Q: What does harmonic transition-state theory on optB88-vdW//rev-vdW-DF2 give for splitting of chemisorbed CH3CHC into adsorbed CH2CHC and a hydrogen adatom on Si-terminated Mo5Si3(110) (remark: the same calculation in rev-vdW-DF2 missed its lab check on barriers)?
A: The decadic logarithm of the forward rate coefficient in s⁻¹ at 200 °C is 2.1, the decadic logarithm of the forward rate coefficient in s⁻¹ at 300 °C is 4.0, the decadic logarithm of the forward rate coefficient in s⁻¹ at 400 °C is 5.3 and the log10(k_rev/s⁻¹) at 300 °C, per site at unit coverages is 4.1.

Q: What does B3LYP-D4/C-PCM give for the aqueous cleavage of the Ge-Ge bond of Ge(GeH3)(OH)2-GeH3 (a cluster model of germanium) by F⁻ (2 further explicit waters, etchant at 1 mol/L, associative path) (remark: this method missed its lab check; ωB97M-V's barriers for Ge and SiGe are far above those from measured etch rates)?
A: The rise in G at 25 °C evaluated between the same two points as the ωB97M-V barrier is 113.5 kJ mol⁻¹.

Task: estimate the RPBE//r2SCAN+rVV10 result for the reaction SnCl3* → SnCl2* + Cl* (decomposition of an adsorbed fragment; the group's Cl moves to a surface Si atom that is three or more bonds from its site, and its Sn atom bonds to a surface Si atom that is three or more bonds from its site) at neighbouring atoms of two dimers in one row (Si-SnCl3 and Si-Cl) on otherwise clean Si(001)-2×1 (2.36 nm² supercell) (remark: not checked against measurements; a state with two lone dangling bonds may have a lower, spin-polarized form; the surface rearranged as it relaxed).
Answer: ΔE_rxn -0.05 eV

Q: What does DD-PBE0 on HSE06 geometries give for a gallium dopant on an aluminum site complexed with a calcium dopant on an aluminum site in aluminium nitride (charge 0, spin 1/2, about C1 symmetry, nucleus: Ga with 4 N at 1.91 to 1.95 Å, part of the defect, 1.95 Å from the atom with the most spin) (remark: the isotropic part lacks core polarization)?
A: The ⁶⁹Ga isotropic hyperfine coupling is -95.3 MHz and the ⁶⁹Ga anisotropic hyperfine parameter b (A∥ = a + 2b) is 1.56 MHz.

Task: estimate the r2SCAN on PBEsol geometries result for Sn randomly substituted for Al in copper dialuminide (space group I4/mcm) (c = 11.9/100 per lattice site, or 18% relative to Al sites only).
Answer: Fermi-level DOS per atom 0.26 states/(eV atom)

Task: estimate the RPBE result for Mn diffusion along the Σ3 (111)[1-10] symmetric tilt grain boundary in bcc Mo (remark: the same calculation in r2SCAN missed its lab check).
Answer: energy of substitutional Mn above the most favourable Mn configuration there 0.00 eV, relative energy of the substitutional Mn–vacancy pair on Mo sites, referenced to the most stable Mn state there 0.82 eV and energy of interstitial or interstitialcy Mn above the most favourable Mn configuration there 0.07 eV

Task: estimate the ωB97X-D3(BJ) result for the gas-phase abstraction Rh(MeCp)(chd) + F → Rh(cyclo[CH2CHCHCHCHCH])(MeCp) + HF (chd: 1,3-cyclohexadiene).
Answer: activation entropy at 298 K and 1 bar relative to the separated reactants on the doublet surface -124.1 J/(mol K) and ZPE correction to the doublet barrier height measured from the isolated reactants -13.9 kJ mol⁻¹

Task: estimate the r2SCAN meta-GGA result for an O atom (bonded to 4 Zn; 3.71 Å from the defect) at an O vacancy (charge +2; the missing O was bonded to 2 Ga and 1 Zn; nearest metals Ga at 1.6 Å, Ga at 2.0 Å, Zn at 2.4 Å, Ga at 3.3 Å and Zn at 3.3 Å) in a-In–Ga–Zn–O with cation ratio In:Ga:Zn = 1:3:6 (remark: not checked against measurements; a learned potential made the glass; includes a lasting rearrangement of the glass; without the cell's charged background, about 0.2 eV higher per unit of positive charge; with the core hole its sign may differ).
Answer: O 1s XPS binding energy shift (initial-state approximation) referenced to the mean of all O sites in the defect-free film 0.84 eV and defect-induced initial-state shift in the O 1s binding energy of the same atom 0.66 eV

Task: estimate the r2SCAN-D4//ωB97X-D3(BJ) result for the gas-phase ion-pair formation e⁻ + WO(NMe2) → WO⁻ + NMe2⁺ (rearranged) + e⁻ (remark: not checked against measurements).
Answer: thermochemical onset at 0 K 8.70 eV

Q: What does DFT-LDA give for a bilayer of PtSSe (S-Pt-Se from the bottom) on GaS in AbbA BcA stacking (sites lettered from the bottom, anions in capitals, strained to a common lattice) (remark: not checked against measurements)?
A: The calculated band gap is 1.09 eV.

Task: estimate the r2SCAN+rVV10 result for rock salt GaN with Mg on 12.5% of the cation sites and W on 4.17% of the cation sites (stress-free, one quasi-random Ga40Mg6W2N48 cell).
Answer: effective coordination number of nitrogen 5.8 and average bond length of N 2.108 angstrom

Q: What does DFT-LDA give for antipolar orthorhombic (Pbca) Hf0.5Zr0.5O2 with N on 3.12% of the anion sites and compensating vacancies on 1.56% of the O sites (clamped to the polar phase's (111) plane at 0% biaxial strain, in its own lowest orientation, one quasi-random Hf16Zr16O61N2 cell) (remark: not checked against measurements)?
A: The shortest pseudocubic lattice parameter is 4.993 angstrom, the pseudocubic lattice parameter bpc, with apc ≤ bpc ≤ cpc is 5.030 angstrom and the largest of the three pseudocubic cell lengths is 5.191 angstrom.